Simulation summary

[rev-vdW-DF2] H–N bond scission in adsorbed NH to give adatoms on Ru(0001) precovered with NH at 9.8 nm⁻², lateral cell area: 1.02 nm² (remark: this method missed its lab check on clean surfaces' barriers; the layer rearranges into a higher form than its reference, and a lower one may exist): activation energy from the adsorbed reactant = 1.17 eV, ETS − E(separately adsorbed products) = 0.80 eV, change in apparent activation energy relative to the clean surface, both measured from the gas phase = 1.17 eV
[RPBE//rev-vdW-DF2] the reaction CH2CHO* → CH2CO* + H* on Mo(110): activation energy from the adsorbed reactant = 0.56 eV